Computed values

With r2SCAN+rVV10, we obtain for CoGeO3 in C2/c a formation energy of -1.58 eV per atom.
Calculations on G-phase Ni16Zr6Ge7 with r2SCAN yield a formation energy of -0.60 eV per atom.
With HSE06, we obtain for AlHo7Ba12O24 in P-1, no. 2 a formation energy of -3.06 eV per atom.
Calculations on Cu2KO4 in C2/m, no. 12 with r2SCAN+rVV10 yield a formation energy of -0.79 eV per atom.
Calculations on ZnFe5O8 in F-43m with r2SCAN+U yield a formation energy of -1.67 eV per atom.
With r2SCAN, we obtain for skutterudite NiSb3 a formation energy of -0.13 eV per atom.
With PBE, we obtain for Ta2Lu4O11 in P2, no. 3 a formation energy of -3.20 eV per atom.
Calculations on Fe2CuGe in F-43m with r2SCAN yield a formation energy of 0.07 eV per atom.